According to DD-r²SCANH with spin-orbit coupling, caesium telluride (Cs2Te) (No. 62) has a DD-r²SCANH Eg(min. direct) − Eg(fundamental) of 0.00 eV.
According to r2SCAN meta-GGA, ThNi2Ir3 (No. 191) has an elastic shear modulus of 99 GPa and a modulus of elasticity in tension of 260 GPa.
According to r2SCAN meta-GGA, YPd2Ga (No. 62) has a net spin moment of 0.0 μ_B/atom.
At the r2SCAN meta-GGA level, ZrTaN2 (P63/mmc) (no spin) shows an average volume per atom of 11 Å^3/atom.